- O6Pb2SnTi in No. 123: PBEsol (remark: doubtful) average electron effective mass 0.71 m₀
- Sc2TaBiO8 in I-4: PET-MAD-S 1.6 (machine-learned potential) lowest zone-center optical phonon frequency (negative if imaginary) -50.54 cm-1
- ordered GaTe0.5Se0.5 in No. 186: LDA (remark: without LO-TO splitting) highest optical phonon frequency at Γ 301 cm-1
- ordered BiSbS1.5Te1.5 in No. 160, under biaxial strain of +3% in the (001) plane: PBE+D3(BJ) volume per atom 28.9 Å3/atom